V4Pd3AuNi16 in P-43m; DFT (PBEsol); VPdNi4–VAuNi4 mixing energy (F-43m endmembers as reference) -2.978 meV per atom
tetragonal Ni8AuPdV2 in P-4m2, #115; DFT (PBEsol); VPdNi4–VAuNi4 mixing energy (F-43m endmembers as reference) -4.115 meV per atom